First-principles data

compound	symmetry	system	functional	remark	result
ScInAl2N4	C2/m	Cd substituting for Al, 1 in 8	r2SCAN meta-GGA	-	calculated widest band gap in the vicinity of the Fermi level 2.112 eV; calculated highest occupied to lowest unoccupied eigenvalue gap 0.000 eV
Sc3RuCoAl4	P-6	-	MACE-MPA-0 (machine-learned potential)	-	G_VRH 59.42 GPa; modulus of elasticity (Hill average) 150.6 GPa; elastic modulus C11 192.5 GPa; elastic modulus C12 73.59 GPa; elastic modulus C13 76.58 GPa; elastic modulus C33 142.2 GPa
TiTaSi (100) surface	P4/nmm	t_film = 10.7 Å	r2SCAN+SOC	-	mean density of states in a window of roughly ±0.2 eV centred on EF 0.752 states/eV per atom
ordered Rb0.5K0.5PbI3	R3	Te at the I position (site 1 of 2), 1 of 18 replaced	vdW-DF-C09	doubtful: it includes the strain energy of another functional's geometry	energy of substitution 2.5 eV
Ta3Mo (100) surface	I4/mmm	t_film = 11.5 Å	r2SCAN meta-GGA	-	avg. NN distance rNN 2.754 Å; extent of the slab's atomic coordinates along the surface normal 9.263 Å; shortest nearest-neighbor distance 2.694 Å
TiAg2Cu3Al4	Cm	-	HSE06 hybrid DFT	doubtful: it includes the strain energy of another functional's geometry	formation energy from the elements 0.0 eV/atom
Be3Cd12As2Se13	I-4	long dopant–dopant distance	HSE06 hybrid DFT	-	calculated widest band gap in the vicinity of the Fermi level 1.171 eV; calculated highest occupied to lowest unoccupied eigenvalue gap 0.199 eV; total spin moment per cell 2 Bohr magnetons; maximum local spin moment 0.273 Bohr magnetons
PbCd3Se2Te2	Pm	neutral Te vacancy (next to 4 Cd), 32-atom cell, μi = μi(pure element)	DFT (PBEsol)	-	defect formation energy 2.5 eV
Y3Rh4In7	P-1	neutral antisite Y on the Rh sublattice (9-fold site), supercell of 28 atoms	DFT (PBEsol)	-	mean density of states in a window of roughly ±0.4 eV centred on EF 0.532 states/eV per atom
ordered Hf1.5Ti0.5BiP	P3m1	O at the P position (next to 3 Hf and 3 Ti), 12.5% O-doped	HSE06 hybrid DFT	-	mean density of states in a window of roughly ±0.4 eV centred on EF 0.286 states/eV per atom
CoPt8 (100) surface	I4/mmm	t_film = 16.5 Å	HSE06 hybrid DFT	doubtful	E_vac − EF 5.1 eV
ordered In0.875Ga0.125Se0.5S0.5	P3m1	Sb at the S position (site 2 of 4), 1 of 12 replaced	r2SCAN+rVV10	-	energy of substitution 2.5 eV